Calculated properties

With r²SCAN+rVV10, we obtain for Ba2GeTe2Se2 in P2_1/m a barium phonon band centre of 77 cm-1, a germanium phonon band centre of 195 cm-1, a tellurium phonon band centre of 82 cm-1 and a selenium phonon band centre of 133 cm-1. With r²SCAN+U, we obtain for Sr6NiRu2O12 in C2/m a strontium phonon band centre of 136 cm-1, a nickel phonon band centre of 238 cm-1, a ruthenium phonon band centre of 275 cm-1 and an oxygen phonon band centre of 385 cm-1.